DFT results

* Sb2Se2Te (R-3m, rhombohedral), freestanding sheet, 3-layer slab: PBE+D3(BJ) cleavage energy 0.43 J/m2